Computed values

Li₁₂MnO₇ [C2, monoclinic] was studied in r2SCAN+U, where its density equals 2.40 g/cm³ and its energy above competing phases equals 21 meV/atom.